C$_{22}$H$_{40}$N$_{2}$O$_{4}$ (P-1); hybrid DFT (HSE06); calculated band gap 4.78 eV
Hf$_{2}$ON$_{2}$ (P1); DFT (r2SCAN); energy above hull 13 meV/atom; cohesive energy 7.49 eV/atom; density 10.5 g/cm³; formation energy with spin-orbit coupling -2.453 eV/atom
AcCr$_{4}$Am$_{3}$O$_{12}$ (Pm); r2SCAN+U; formation energy -2.96 eV per atom
PdSi$_{3}$As$_{2}$ (P1); DFT (r2SCAN); elastic constant (C45) -7.4 GPa; elastic constant (C46) -17.6 GPa; elastic constant (C56) 4.1 GPa